Computed values

When Sn₈CuAu (space group C222) (-1% [100] uniaxial strain) is calculated with MACE-MPA-0 (machine-learned potential), the strain energy E_s is 0.305 meV per atom and the uniaxial normal stress (compression negative) is -0.384 GPa.
We ran PBE+U on SrZrV2O8 (space group C2/m) and found that its unit-cell edge length a is 9.002 angstrom, its cell parameter along the b axis is 5.827 angstrom, its cell length c is 7.424 angstrom and its conventional-cell β is 90.10 deg.
When GeSiCSn (space group Pmm2) (at p = 16 GPa) is calculated with PET-MAD-S 1.6 (machine-learned potential), the mean atomic volume is 16 Å³/atom.
When Nb2Se3Te (space group P3m1) is calculated with PBE+D3(BJ), the mean atomic volume is 22 Å³/atom.
We ran GGA-PBEsol on In6SbBi (space group P-6m2) (remark: doubtful) and found that its electronic density of states near the Fermi level (within about 0.2 eV) is 0.558 states/eV per atom.
When SnIn₂Ag₂ (space group Cm) is calculated with DFT-LDA (remark: doubtful: the k-mesh, or the interpolation on it, may be too coarse), the electronic density of states near the Fermi level (within about 0.2 eV) is 0.348 states/eV per atom.
We ran PBE+D3(BJ) on Pt₂TiS₆ (space group P3̄m1) and found that its ρ is 6.486 g/cm3, its avg. NN distance r_NN is 2.401 angstrom, its unit-cell edge length a is 3.514 angstrom, its cell length c is 15.10 angstrom and its average distance from the Pt site to its 6 nearest neighbors is 2.379 angstrom.
We ran GGA-PBE on AlB2-type titanium diboride (applied [0001]–[11̄00] shear of +1.12%) (remark: without LO-TO splitting) and found that its highest Γ-point phonon frequency is 884 cm^-1.